1. a-Ga-Zn-O (cation ratio Ga:Zn = 1:1), Ga atom (bonded to 4 O; 3.71 Å from the defect) at an O vacancy holding two H (charge +2; as one H on metal and a hydroxyl; the missing O was bonded to 2 Ga and 2 Zn; nearest metals Ga at 1.8 Å, Zn at 2.6 Å, Zn at 2.9 Å, Ga at 3.0 Å and Zn at 3.1 Å): r²SCAN (remark: not checked against measurements; a learned potential made the glass; without the cell's charged background, about 0.2 eV higher per unit of positive charge; with the core hole its sign may differ) Ga 1s binding energy shift without final-state effects, relative to the Ga average in the defect-free film 0.30 eV, initial-state chemical shift of the Ga 1s XPS binding energy from the same atom's defect-free value -0.09 eV
2. thermal ALD of Ni2Si on Ni-terminated δ-Ni2Si(100) (axes b < a < c) from Ni(Me-amd)2, then SiH3N(CH3)2, doses: 10 Pa for 2 s then 100 Pa for 10 s, with 5 s purges, Me-amd: N,N'-dimethylacetamidinate: a mean-field microkinetic model on rev-vdW-DF2 (worse than guessing on published processes) (remark: this model missed its lab check; growth from the precursor alone may be false; the precursor already loosens a ligand as it lands; the model has no sink for the precursor's carbon, so any that stays limits growth; saturation is unsure, as dense layers rebuild the surface; by-products leave only because the model's crowding weakens their binding; unlimited, CVD-like growth from an endless supply of gas, off the film's composition, with solid C favoured) net growth per cycle of nickel at a deposition temperature of 100 °C 890 atoms/nm², net growth per cycle of silicon at a deposition temperature of 100 °C 1800 atoms/nm², net growth per cycle of nickel at a deposition temperature of 200 °C 160000 atoms/nm², net growth per cycle of silicon at a deposition temperature of 200 °C 310000 atoms/nm², net growth per cycle of nickel at a deposition temperature of 300 °C 140000 atoms/nm², net growth per cycle of silicon at a deposition temperature of 300 °C 290000 atoms/nm²
3. Si-Ge hydrolysis aided by F⁻ (aqueous, SiGe modeled as the cluster Si(GeH$_3$)(OH)$_2$-GeH$_3$), 3 further explicit waters, etchant at 1 mol/L, direct path with no adduct: ωB97M-V/SMD//B3LYP-D4 (remark: this method missed its lab check; ωB97M-V's barriers for Ge and SiGe are far above those from measured etch rates) activation free energy at 25 °C (largest rise from the reactants or any earlier minimum) 58.3 kJ mol⁻¹, log10 of the Eyring rate constant per bond (s⁻¹) at 25 °C and 1 M etchant 2.6, log k$_2$ (Eyring, per bond, k$_2$ in M⁻¹ s⁻¹, 25 °C, infinite dilution) 2.6
4. gaseous Y(NH2), name: amidoyttrium: binary-encounter-Bethe (BEB) theory on Hartree-Fock orbitals with an ωB97M-V threshold (remark: not checked against measurements; Hartree-Fock's electronic state may differ from DFT's) Maxwell-averaged electron ionisation rate coefficient ⟨σv⟩ at T$_e$ = 2 eV 3.5e-15 m³/s, Maxwell-averaged electron ionisation rate coefficient ⟨σv⟩ at T$_e$ = 3 eV 1.3e-14 m³/s, Maxwell-averaged electron ionisation rate coefficient ⟨σv⟩ at T$_e$ = 5 eV 4.1e-14 m³/s, Maxwell-averaged electron ionisation rate coefficient ⟨σv⟩ at T$_e$ = 10 eV 1.2e-13 m³/s
5. CaCu5-type Cu$_5$Y (P6/mmm), (10-11) top surface, current in that plane and perpendicular to [-12-10], single crystal with fully diffuse surfaces: r²SCAN + a Boltzmann size-effect model (remark: not checked against measurements; its bulk resistivity comes from a calculation that missed its lab check) thin-film resistivity at 295 K and 5 nm thickness 23.0 micro-ohm cm, thin-film resistivity at 295 K and 10 nm thickness 15.8 micro-ohm cm, thin-film resistivity at 295 K and 20 nm thickness 12.1 micro-ohm cm
6. polar o-phase (Pca21) ZrO$_2$ (111) film with 4 layers of metal ions and vacuum on both sides, polar axis c, with 1 × (OH⁻ added on the positive face and H⁺ added on the negative face) per 46 Å² cell: r²SCAN+rVV10 (remark: not checked against measurements) average M–(μ_2-OH) bond length at the P+ surface 2.27 Å, mean net charge from Bader analysis of OH with 2 cation neighbours on the polarisation's positive face -0.69 e
7. C (Fd-3m), W migration by the interstitial mechanism, path: the lowest for long-range travel, charge 0: HSE06 (remark: a rival form or path lies close; the same calculation in r2SCAN missed its lab check) migration volume (positive if pressure raises the barrier) 3.1 Å3, minimum ∂E$_m$/∂ε$_{biax}$ over orientations, (001) plane, tensile strain positive -284 meV/%, biaxial strain sensitivity of the activation energy for migration, (001) plane, tension positive, signed maximum over orientations 51 meV/%, minimum strain derivative of the migration barrier over orientations, uniaxial stress along [110] (tensile strain positive) -275 meV/%, max. dE_m/dε over orientations (uniaxial stress ∥ [110], tensile ε > 0) 325 meV/%
8. polar Pca2₁ Hf$_{0.5}$Zr$_{0.5}$O$_2$ containing Er on 6.25% of cation sites together with compensating O-site vacancies on 1.56% of O sites, (001) film at 0% biaxial strain, one quasi-random Hf15Zr15Er2O63 cell: r²SCAN+rVV10 (remark: not checked against measurements) direction-averaged clamped-strain static permittivity 22.8, κ along the surface normal of the film (static, fixed strain) 24.5, tr(ε$_∞$)/3 4.83, static dielectric tensor component ε$_{11}$ at fixed strain, with 1 along the long axis a 19.8, ε$_{22}$^S (static) 24.0, static relative permittivity ε$_r$ along the polar c-axis at constant strain 24.5
9. SiO$_2$ (amorphous, surface OH: 4.1 nm⁻²), band of the symmetric C-H stretch of CH3 bonded to Si (one mode per cell) at the reacting site after the step O-H* + SiMe2(NMe2)2 → O-SiMe(NMe2)2* + CH4, 1.5 nm² cell: rev-vdW-DF2 (remark: such values missed their lab check in r2SCAN+rVV10; one small patch, and a learned potential made the glass; the product may have lower forms) ν̃_harm 2943 1/cm
10. diamond cubic Si (Fd-3m), Nb on Si's site, charge -1, spin 1, about Td symmetry, nucleus: Si with 3 Si at 2.34 Å and 1 Nb at 2.50 Å, 2.5 Å from the atom with the most spin, mean of 4 alike: HSE06 (remark: the isotropic part lacks core polarization) isotropic hyperfine interaction with the ²⁹Si nucleus 31.3 MHz, axial component b of the ²⁹Si hyperfine tensor (A∥ = a + 2b) 0.82 MHz
11. Cl atom transfer from adsorbed AlClI to the Al-terminated Al$_3$Ta(110) surface, leaving AlI*: harmonic transition-state theory on r²SCAN+rVV10//rev-vdW-DF2 (remark: the same calculation in rev-vdW-DF2 missed its lab check on barriers) log10 of the rate constant of the forward reaction in s⁻¹ at 200 °C 5.9, log10 of the rate constant of the forward reaction in s⁻¹ at 300 °C 7.0, log10 of the rate constant of the forward reaction in s⁻¹ at 400 °C 7.8
12. corundum (aluminum oxide), osmium-for-aluminum substitution (Os$_\text{Al}$), net spin 2 μB at charge +1 and 1 μB at charge 0: HISS (remark: such values missed their lab check) Franck–Condon energy E$_{FC}$ in final charge state +1, from the ground-state geometry of initial charge state 0 1.10 eV, dimensionless Huang–Rhys coupling constant S for the defect relaxing in charge state +1 from its charge 0 geometry 12, energy of the effective phonon mode at charge +1, 1D configuration coordinate for the +1/0 transition 80 meV, Franck–Condon energy E$_{FC}$ in final charge state 0, from the ground-state geometry of initial charge state +1 1.12 eV, dimensionless Huang–Rhys coupling constant S for the defect relaxing in charge state 0 from its charge +1 geometry 13, energy of the effective phonon mode at charge 0, 1D configuration coordinate for the +1/0 transition 79 meV
13. extra molybdenum atom in H-free silicon oxycarbide glass containing 9% C, charge +2, Fermi level at mid-gap, mean over cells' lowest sites: r²SCAN (remark: not checked against measurements; the glass is a bond-switching model) E$_{sol}$ (ref. bulk Mo) 5.03 eV, solution energy with a gas-phase Mo atom as reference -0.59 eV
14. β-Si$_3$N$_4$(0001) surface with OH and NH densities of 6.0 and 6.0 nm⁻², respectively, reaction N-H* + Ru(dmpd)2 → N-Ru(dmpd)* + Hdmpd (Ru(dmpd)2 = bis(2,4-dimethylpentadienyl)ruthenium), 1.50 nm² cell: r²SCAN+rVV10 (remark: this method missed its lab check on barriers; a higher saddle may lie on the way; the slab has a lower form) barrier height measured from the adsorbed state 2.31 eV, transition-state energy referenced to the reactants at infinite separation 1.41 eV
15. In-Ga-Zn oxide (amorphous, 4:1:1 metal atomic ratio), In atom (bonded to 5 O; 3.26 Å from the defect) at interstitial H (charge -1; as a hydroxyl; nearest metals In at 2.4 Å, In at 2.4 Å, In at 2.5 Å, In at 2.9 Å and Ga at 3.0 Å): r²SCAN (remark: not checked against measurements; a learned potential made the glass; metals trap two of the electrons, and in HSE06 such forms are almost never as stable as charge +1; includes a lasting rearrangement of the glass; without the cell's charged background, about 0.2 eV higher per unit of positive charge; with the core hole its sign may differ) In 1s binding energy shift without final-state effects, relative to the In average in the defect-free film 0.09 eV, initial-state chemical shift of the In 1s XPS binding energy from the same atom's defect-free value -0.04 eV
16. H-terminated Si$_{0.5}$Ge$_{0.5}$(001)-(2×1) apart from the reaction site, reaction SiHCl3(g) → SiHCl2* + Cl* (dissociative adsorption) at the two atoms of one dimer (bare Si and bare Si), 2.46 nm² cell: transition-state theory on rev-vdW-DF2//r²SCAN+rVV10 (remark: r2SCAN+rVV10 missed its lab check on barriers; one random arrangement of the alloy) log10 of the rate constant in s⁻¹ from the adsorbed state at 800 °C 10.5, log10 of the rate constant in s⁻¹ from the adsorbed state at 1000 °C 10.7
17. the gas-phase dissociative ionization e⁻ + Si(iPr)F3 → SiF3⁺ + iPr + 2 e⁻: r²SCAN-D4//ωB97X-D3(BJ) (remark: not checked against measurements) thermodynamic threshold (T = 0 K) 12.89 eV
18. monoclinic InGaZnO$_4$ (IGZO) (P2/m), gallium–vacancy defect pair (Ga$_\text{Zn}$–V$_\text{Zn}$), with its cations ordered, in its lowest form at each charge: HSE06 (remark: not checked against measurements) formation energy relative to the unstrained crystal at -1.5% hydrostatic volume strain, charge -1, Fermi energy at the valence band edge -64 meV, formation energy relative to the unstrained crystal at +1.5% hydrostatic volume strain, charge -1, Fermi energy at the valence band edge 44 meV, ΔE$_{form}$ (-2% biaxial strain, (001) plane, q = -1, E$_F$ at VBM) 56 meV, ΔE$_{form}$ (+2% biaxial strain, (001) plane, q = -1, E$_F$ at VBM) -105 meV, ΔE^f (q = -1, E$_F$ = E$_v$, σ ∥ [100], ε = -1%) 6 meV, ΔE^f (q = -1, E$_F$ = E$_v$, σ ∥ [100], ε = +1%) -9 meV
19. noncentrosymmetric orthorhombic Pca2₁ polymorph of HfO$_2$, (111) film at +1% biaxial strain: r²SCAN+rVV10 mass density 10.436 g/cm³, effective polar phonon frequency 302 1/cm
20. thermal ALD of molybdenum films on Mo(110) from MoO$_2$Cl$_2$, with CH$_3$CH(CH$_3$)OH as the second reactant, doses: 10 Pa for 2 s then 100 Pa for 10 s, with 5 s purges: a mean-field microkinetic model on optB88-vdW//rev-vdW-DF2 (worse than guessing on published processes) (remark: this model missed its lab check; saturation is unsure, as dense layers rebuild the surface; no growth of Mo, with solid MoO2 favoured; that may be false, as this functional puts deposition too far uphill) net growth per cycle of molybdenum at a deposition temperature of 200 °C 0.00 atoms/nm², net growth per cycle of molybdenum at a deposition temperature of 300 °C 0.00 atoms/nm², net growth per cycle of molybdenum at a deposition temperature of 400 °C 0.00 atoms/nm²
21. cubic Al (aluminum) (Fm$\bar{3}$m), interstitial H paired with Ru substituting for Al, 108-site supercell, 3.33 Å apart, sharing 2 host neighbours, H beside 4 Al: r²SCAN (remark: not checked against measurements) binding energy E$_b$ (positive values indicate an attractive interaction) 0.084 eV
22. pseudomorphic Zr on bare cubic TaN(100): r²SCAN+rVV10 (remark: this method missed its lab check on wetting; includes a change of the substrate itself; a soft, vacancy-free slab, unlike the real crystal; the slab's layers can slide, which moves energies by 0.2 eV) layer 3 addition energy per atom, relative to the equilibrium bulk metal -0.18 eV
23. bimolecular gas-phase exchange SiF$_4$ + Al(CH$_3$)$_2$Cl → SiClF$_3$ + Al(CH$_3$)$_2$F: transition-state theory with Eckart tunneling on ωB97M-V//ωB97X-D3(BJ) (remark: not checked against measurements) log₁₀ reaction probability per collision (100 °C, high-pressure limit) -8.2, log₁₀ reaction probability per collision (200 °C, high-pressure limit) -7.6, log₁₀ reaction probability per collision (300 °C, high-pressure limit) -7.2, log₁₀ reaction probability per collision (400 °C, high-pressure limit) -6.9
24. formation of CH$_3$COOH and SiF$_2$(OH)(OSiH$_3$) from CH$_3$C(O)OOH and SiF$_2$(OH)(SiH$_3$) in aqueous solution, undissociated molecules at 1 mol/L in pure water, no explicit solvent: PBE0-D3(BJ)/SMD//B3LYP-D4 (remark: checked against only a few measurements) Gibbs free energy change for the reaction at 25 °C -515.2 kJ mol⁻¹
25. amorphous In-Ga-Zn oxide (In:Ga:Zn = 1:3:2), O atom (bonded to 2 Ga and 1 Zn; 2.87 Å from the defect) at an O vacancy (charge 0; the missing O was bonded to 2 Ga and 1 Zn; nearest metals Ga at 1.5 Å, Ga at 1.8 Å, Zn at 2.7 Å, Ga at 3.4 Å and Zn at 3.5 Å): r²SCAN (remark: such values missed their lab check; a learned potential made the glass; the sign means little, as η is near 1) ¹⁷O quadrupole coupling C_Q (eQV_zz/h) 3.78 MHz, EFG asymmetry parameter η 0.92
26. substitutional Cu on the Mo site at the (112)[1$\bar{1}$0] symmetric tilt grain boundary of C11b MoSi$_2$, 1.22 solute atoms per nm²: PBEsol (remark: not checked against measurements) energy of segregation from the same kind of site in bulk MoSi$_2$ to the most stable site (negative if bound) -0.55 eV
27. TiSi$_2$(001) (Strukturbericht C54, clean surface), surface Ti atom (bonded to 8 Si, and to F of the adsorbate; 0.1 Å above the adsorbate-free surface's top heavy atom; one of 3 alike) beside reacted ClF3 (split into Cl (on Ti) and 3 × F (on Ti)), coverage 0.64 per nm²: RPBE ΔSCF on r²SCAN+rVV10 geometries (remark: its lab check passed, but had no case like this; the thin slab distorts; the surface is metastable, as it has a lower form; its calibration, in a metal, may not carry over; other products may be lower) Ti 2p3/2 binding energy (referenced to the Fermi level, calibrated to one measured line) 454.51 eV
28. fluorite-type CoSi2 (Fm-3m), W on Co's site: r²SCAN (remark: not checked against measurements) lowest eigenvalue of the elastic dipole tensor (positive for lattice expansion) 3.8 eV, intermediate eigenvalue of the elastic dipole tensor (positive for lattice expansion) 17.6 eV, maximum eigenvalue of the elastic dipole tensor P$_{ij}$ (positive = expansive) 17.6 eV
29. In-Ga-Zn oxide (amorphous, 1:4:1 metal atomic ratio), O atom (bonded to 2 Ga and 1 Zn; 2.82 Å from the defect) at interstitial H (charge +1; as a hydroxyl; nearest metals Ga at 2.3 Å, Zn at 2.5 Å, Ga at 2.5 Å, Ga at 2.5 Å and Zn at 2.8 Å): HSE06 on r²SCAN geometries (remark: such values missed their lab check; a learned potential made the glass) ¹⁷O quadrupole coupling C_Q (eQV_zz/h) 4.56 MHz
30. dangling bond of Si3≡Si• type near the Si(001)/SiO$_2$ interface (model 3), 0.8 Å into the Si from interface 2, total charge +1, reaction: Si-H + H on an anion → bare Si + H2: r²SCAN (remark: one path at one site in one model; the H2 is bound to the site; the same calculation in HSE06 missed its lab check) E$_{TS}$ − [E(DB⁰) + E(H$_2$, gas) + E(h⁺ at Si VBM)] 0.62 eV, final-state energy E$_{FS}$ measured from the separated neutral dangling bond, gas-phase H$_2$ and hole at the top of the Si valence band 0.42 eV
31. N(CH$_3$)$_2$* adlayer on Sc–Si-terminated ScSi(010) (axis lengths c < a < b), 1.16 nm² cell: optB88-vdW//rev-vdW-DF2 (remark: not checked against measurements; the program warned about an electronic state) coverage-dependent average formation energy per adsorbate, θ = 4.3 nm⁻², relative to CH$_4$, NH$_3$ and H$_2$ in the gas phase 0.60 eV, coverage-dependent average formation energy per adsorbate, θ = 6.0 nm⁻², relative to CH$_4$, NH$_3$ and H$_2$ in the gas phase 0.99 eV
32. an O vacancy in amorphous In-Ga-Zn oxide (In:Ga:Zn = 1:2:1), 171-atom sample no. 8, Fermi level at the conduction band minimum, against ½O2: HISS (remark: a learned potential made the glass; not checked against measurements; corrected for the glass's own relaxation) E$_{form}$,min + E$_{mig}$ (long-range), charge +2 5.10 eV